Simulation summary

We ran HSE06@PBE on neutral hydrogen in an interstitial position (H_i) in Sn3Ge3N8 (No. 174) (calculated in a cell of 28 atoms) and found that its computed largest energy gap near the Fermi level is 1.605 eV, its computed energy separation between the highest filled and lowest empty states is 1.605 eV, its net spin magnetic moment per cell is 1 μ_B and its largest single-site spin moment (m_max) is 0.244 μ_B.